Simulation summary

| Formula | System | Method | Remark | Bond length Cl-B [Å] | Height above the adsorbate-free surface's top heavy atom [Å] |
|---|---|---|---|---|---|
| bare Ta(110) slab | Cl atom (in BCl2; bonded to B) of the adsorbed product of the step BCl3 → BCl2* + Cl*, coverage 0.81 per nm² | r²SCAN+rVV10 | the product may have lower forms | 1.78 | 3.4 |